{"compound": "HfZrO4", "space_group": "Pc", "system": "Ga on Hf's site next to a vacancy of O, polar orthorhombic phase, Hf and Zr in alternate (001) planes, charge -2, spin 1/2, on the O site with 2 Hf and 1 Zr at a mean 2.11 Å, about C1 symmetry, nucleus: Hf with 6 O at 2.03 to 2.33 Å, 3.3 Å from the atom with the most spin", "method": "r2SCAN on HSE06 geometries", "remark": "hardly checked against measurements for such a metal; the isotropic part lacks core polarization", "isotropic ¹⁷⁷Hf hyperfine coupling a [MHz]": -1.27, "axial ¹⁷⁷Hf hyperfine coupling b (A∥ = a + 2b) [MHz]": 2.61}
{"compound": "monoclinic HfO2", "space_group": "P21/c", "system": "Nb on Hf's site next to Y on Hf's site, charge -1, spin 1/2, about C1 symmetry, nucleus: Hf with 7 O at 2.04 to 2.24 Å, 3.4 Å from the atom with the most spin", "method": "HSE06", "remark": "hardly checked against measurements for such a metal; the isotropic part lacks core polarization", "isotropic ¹⁷⁷Hf hyperfine coupling a [MHz]": 17.7, "axial ¹⁷⁷Hf hyperfine coupling b (A∥ = a + 2b) [MHz]": 0.39}
{"compound": "HfSiO4", "space_group": "I41/amd", "system": "Al on Si's site next to N on O's site, charge +3, spin 1/2, about C1 symmetry, nucleus: Hf with 8 O at 2.00 to 2.41 Å, 3.29 Å from the atom with the most spin", "method": "HSE06", "remark": "the isotropic part lacks core polarization", "isotropic ¹⁷⁷Hf hyperfine coupling a [MHz]": 21.3, "axial ¹⁷⁷Hf hyperfine coupling b (A∥ = a + 2b) [MHz]": 3.00}